DFT results

When As3 Sb1 Se6 (P2<sub>1</sub>/m) (+1.6% strain along [100], no Poisson relaxation) is calculated with r²SCAN+D3(BJ), the hole mass (harmonic mean over directions) is 0.539 m_e, the energy relative to the unstrained cell is 0.782 meV/atom and the uniaxial stress, positive in tension is 0.661 GPa.